Computed values

- non-crystalline In–Ga–Zn oxide with [In]:[Ga]:[Zn] = 4:1:1, In atom (with a share of the trapped electrons; neighbours O at 2.16, 2.16, 2.21, 2.23 and 2.26 Å; nearest metal Ga at 2.93 Å; 3.87 Å from the defect) at interstitial H (charge -1; as a hydroxyl; nearest metals In at 2.4 Å, Ga at 2.5 Å, In at 2.5 Å, In at 2.6 Å and Zn at 2.7 Å): r2SCAN (remark: a learned potential made the glass; it may ionize in a larger cell; metals trap two of the electrons, and in HSE06 such forms are almost never as stable as charge +1; includes a lasting rearrangement of the glass) sphere-projected s population difference for the same atom (defective minus defect-free) 0.06
- unfunctionalized (10-10) face of ZnO in the wurtzite structure, C atom (bonded to 2 H, C and S) of intact adsorbed EtSH, θ = 0.75 nm⁻²: HSE06 ΔSCF on r2SCAN+rVV10 geometries (remark: not checked against measurements; at best metastable, as a reacted form is lower) ΔBE(C 1s) relative to C bonded to 2 H, C and S in gaseous C2H5SH -0.22 eV